Computed values

[HSE] an Al vacancy with added 3 H near the interface of amorphous Al2O3 on amorphous InGaZnO4, 1.8 Å into the amorphous Al2O3 from interface 1 (remark: one site in one model; includes a wider rearrangement of the stack; not checked against measurements): binding energy (positive if bound) relative to 3 free H atoms (Fermi level at mid-gap of amorphous InGaZnO4) = 14.81 eV, binding energy (positive if bound) relative to 3 free H atoms (Fermi level at the CBM of amorphous InGaZnO4) = 10.87 eV
[r²SCAN] Si vacancy with added 3 H near the interface of nitrided SiO2 on 4H-SiC(11-20), 2.2 Å deep in the 4H-SiC, measured from interface 1 (remark: one site in one model; a broken-symmetry spin state; not checked against measurements): binding energy (positive if bound) relative to 3 free H atoms (charge -1 before and after) = 12.49 eV
[HSE] Ga vacancy with added 3 H near the interface of SiO2 on the polar faces of GaN, in the GaN, 3.3 Å away from interface 1 with SiO2, gallium face (0001) (remark: one site in one model; a broken-symmetry spin state; not checked against measurements): binding energy (positive if bound) relative to 3 free H atoms (charge +1 before and after) = 13.88 eV